| formula | symmetry | case | method | E_f [eV] |
|---|---|---|---|---|
| Be₂₄C₉N₄ | I4/m | neutral nitrogen vacancy (VN), under nitrogen-rich conditions | r2SCAN | 5.68 |
| HoIrGe | Pnma | neutral Ho vacancy, Ho-rich | r2SCAN | 3.95 |
| Ba₇Nb₂₈O₄₃ | P2/m | neutral oxygen vacancy (VO), under oxygen-rich conditions | r2SCAN | 1.67 |
| MgRh₅In₄ | C2/m | neutral indium vacancy (VIn), under indium-rich conditions | r2SCAN | 2.71 |